Computed values

| Compound | System | Theory | Remark | ΔETS relative to the clean surface (gas-phase reference for both) [eV] |
|---|---|---|---|---|
| the reaction MoO2* → MoO* + O* on Mo(110) precovered with 10.7 O per nm² | 1.12 nm² cell | RPBE//rev-vdW-DF2 | the layer has a lower arrangement that the search missed; the barrier may be too high, as the path starts above the reactants' lowest state; the saddle has no imaginary mode on a rigid slab; the layer rearranges into a higher form than its reference, and a lower one may exist; the barrier may be too low, as DFT didn't follow the whole path; the clean surface's value is doubtful | 3.27 |
| the reaction Al(C2H5)3* → Al(C2H5)2* + C2H5* on Al-terminated θ-CuAl2(001) precovered with 6.2 C2H5 per nm² | 1.46 nm² cell | rev-vdW-DF2 | this method missed its lab check on clean surfaces' barriers; the surface itself rearranges; the layer rearranges into a higher form than its reference, and a lower one may exist; it binds differently on the clean surface | 2.70 |
| the reaction Ru(EtCp)(dmpd)* → Ru(cyclo[C(CHCH3)CHCHCHCH])(dmpd)* + H* on Ru(0001) precovered with 7.5 NH per nm² | 1.59 nm² cell, dmpd: 2,4-dimethylpentadienyl | RPBE//rev-vdW-DF2 | it binds differently on the clean surface | 1.02 |
| reaction Al(N(CH3)3)* → Al* + N(CH3)3* on Rh(111) precovered with 11.9 AlF per nm² | simulation cell of 1.01 nm² in the surface plane | optB88-vdW//rev-vdW-DF2 | the same calculation in rev-vdW-DF2 missed its lab check on clean surfaces' barriers; the layer rearranges into a higher form than its reference, and a lower one may exist; the search may have missed a lower arrangement of the layer; only an estimate, as no saddle converged; it binds differently on the clean surface | 2.74 |
| SiH3CH3* dissociation into SiH2CH3* and H* on the Si-terminated (112) surface of tetragonal MoSi2 with 14.5 preadsorbed F atoms per nm² | simulation cell of 1.24 nm² in the surface plane | rev-vdW-DF2 | this method missed its lab check on clean surfaces' barriers; the layer has a lower arrangement that the search missed; the surface itself rearranges; the layer rearranges into a higher form than its reference, and a lower one may exist; may include a further rebuilding of the surface; it binds differently on the clean surface | 0.52 |
| reaction AlH3(N(CH3)3)* → AlH3* + N(CH3)3* on Al/Ni-terminated NiAl(110) precovered with 3.2 CH2CHCH2 per nm² | simulation cell of 0.94 nm² in the surface plane | r²SCAN+rVV10//rev-vdW-DF2 | the same calculation in rev-vdW-DF2 missed its lab check on clean surfaces' barriers; only an estimate, as no saddle converged; the clean surface's value is doubtful | 0.14 |
| dissociation of adsorbed CH2 into adsorbed CH and H on C-precovered Ir(111) (3.9 C atoms per nm²) | simulation cell of 1.03 nm² in the surface plane | optB88-vdW//rev-vdW-DF2 | the same calculation in rev-vdW-DF2 missed its lab check on clean surfaces' barriers; the search may have missed a lower arrangement of the layer; the clean surface's value is doubtful | 0.32 |
| reaction SiH2Cl2* → SiHCl2* + H* on Si-terminated CoSi2(111) precovered with 5.4 SiCl per nm² | simulation cell of 1.12 nm² in the surface plane | rev-vdW-DF2 | this method missed its lab check on clean surfaces' barriers; the clean surface's value is doubtful | 0.25 |
| reaction C6H6* → cyclo[CCHCHCHCHCH]* + H* on Si-terminated C54-TiSi2(111) precovered with 18.4 Si per nm² | simulation cell of 1.36 nm² in the surface plane | rev-vdW-DF2 | this method missed its lab check on clean surfaces' barriers; the surface itself rearranges; the layer rearranges into a lower form than its reference; the layer is metastable; only an estimate, as no saddle converged; it binds differently on the clean surface | -0.67 |